First-principles data

Q: What does transition-state theory with Eckart tunneling on PW6B95-D3(BJ)//ωB97X-D3(BJ) give for vapor-phase SiH$_2$Cl$_2$ addition to MoO$_2$F$_2$ producing MoO(SiH$_2$ClO)ClF$_2$ (remark: not checked against measurements; may be far slower at low pressure)?
A: The log10 of the high-pressure-limit rate constant (cm³ molecule⁻¹ s⁻¹) at 100 °C is -22.4, the log10 of the high-pressure-limit rate constant (cm³ molecule⁻¹ s⁻¹) at 200 °C is -20.9, the log10 of the high-pressure-limit rate constant (cm³ molecule⁻¹ s⁻¹) at 300 °C is -19.8 and the log10 of the high-pressure-limit rate constant (cm³ molecule⁻¹ s⁻¹) at 400 °C is -19.1.

Task: estimate the ωB97M-V//ωB97X-D3(BJ) result for the gas-phase dissociation Hf(NMe2)(OMe)⁻ → Hf(NMe2) + OCH3⁻ (remark: not checked against measurements; more diffuse functions might bind the anion more).
Answer: dissociation energy at 0 K 3.66 eV

Task: estimate the DFT (PBEsol) result for the band of the umbrella of CH3 bonded to Si (3 modes per cell) at the reacting site after the step O-H* + SiMe3(NMe2) → O-SiMe3* + HNMe2 on amorphous Al$_2$O$_3$ slab bearing 7.2 OH per square nanometer of surface (1.1 nm² cell) (remark: not checked against measurements; one small patch, and a learned potential made the glass; the product may have lower forms; rough, from few k-points).
Answer: in-plane IR intensity per cell (x + y) 130 km/mol

Task: estimate the r2SCAN meta-GGA result for an Al monovacancy (V$_{Al}$) in Au-Al compound AuAl [No. 11] (cell with β = 92°) (remark: not checked against measurements; the path runs obliquely to this direction).
Answer: migration volume V$_m$ across (100) 4.8 Å^3, Vineyard prefactor ν₀ for jumps across (100) 7.4 THz and ν$_{imag}$ at the saddle point, in magnitude, across (100) 1.5 THz

Task: estimate the r²SCAN on HSE06 geometries result for Cl on N's site in wurtzite AlN [P63mc] (charge +1, spin 1/2, about Cs symmetry, nucleus: Al with 4 N at 1.85 to 1.92 Å, 4.84 Å from the atom with the most spin) (remark: the isotropic part lacks core polarization).
Answer: isotropic component of the aluminum-27 hyperfine interaction 24.2 MHz and ²⁷Al dipolar hyperfine coupling b (A$_∥$ = a$_{iso}$ + 2b) 1.22 MHz

Q: What does HSE06 + transition-state theory with a kT/h prefactor give for a Si3≡Si• dangling bond near the HfO$_2$/Si(001) interface (0.7 Å into the Si from interface 2, the lower (001) face of Si against HfO2, total charge 0, reaction: Si• + H2O → Si-OH + H) (remark: one path at one site in one model; the molecule starts bonded to another atom; the released atom ends up bonded, not free; an end point may not be fully relaxed; more than one step, with one saddle converged; not checked against measurements)?
A: The log10(k$_{forward}$ [s⁻¹]), ZPE included, at 125 °C is 9.1 and the log10(k$_{forward}$ [s⁻¹]), ZPE included, at 400 °C is 10.9.

Q: What does RPBE//rev-vdW-DF2 give for the surface reaction RhCl(PF₃)₂* + Al* ⟶ Rh(PF₃)₂* + AlCl* on the Rh(111) slab (remark: the top lies below the separated reactants or products)?
A: The activation energy E$_a$ (reference: reactants adsorbed separately) is -0.14 eV.

Q: What does a collision-limit estimate on CCSD(T)//PBE0-D3(BJ) give for the gas-phase reaction In(NHMe)3 → In(NHMe)2 + NHMe (remark: not checked against measurements)?
A: The log10 of an upper bound on the high-pressure rate constant in s⁻¹ at 200 °C is -9.9, the log10 of an upper bound on the high-pressure rate constant in s⁻¹ at 300 °C is -4.8 and the log10 of an upper bound on the high-pressure rate constant in s⁻¹ at 400 °C is -1.2.

Task: estimate the r2SCAN meta-GGA result for Zn+Ta co-substituted AlN in the zinc blende structure (cation site fractions: Zn 4.17%, Ta 2.08%) (stress-free, one quasi-random Al45Zn2TaN48 cell) (remark: not checked against measurements).
Answer: ΔE vs. wurtzite (B4) 57.3 meV per formula unit

Q: What does HSE06-D3(BJ)//r²SCAN+rVV10 with a ωB97M-V cluster correction give for the etch step (*Si)SiF3 + HF(g) → *SiH + SiF4(g) (HF breaking the last Si-Si back bond; once the site has reacted with 2 F2) on slab of Si(110) whose top-layer atoms are each capped with one F (1.25 nm² cell) (remark: r2SCAN+rVV10 missed its lab check on barriers; a higher saddle may lie on the way; a lower path may exist; may include the relief of strain in an etched pit)?
A: The reverse activation barrier with respect to the adsorbed final state is 4.49 eV.

Q: What does HISS give for oxygen vacancy near the a-Al$_2$O$_3$/a-SiO$_2$ interface (2.1 Å into the amorphous Al2O3 from interface 1) (remark: one site in one model; an unsure charge correction; a lower structure may be missing; the same calculation in HSE06 missed its lab check)?
A: The thermodynamic charge-state transition energy (+2/0) measured from the valence band top of amorphous Al$_2$O$_3$ is 4.67 eV.

Q: What does scalar-relativistic PBE0 give for a pair of neutral Sr and Ir atoms in vacuum (lowest electronic state found, relative to the separate atoms) (remark: not checked against measurements)?
A: The interaction potential at an internuclear distance of 0.8 Å is 621.8 eV, the interaction potential at an internuclear distance of 0.9 Å is 376.8 eV and the interaction potential at an internuclear distance of 1 Å is 229.8 eV.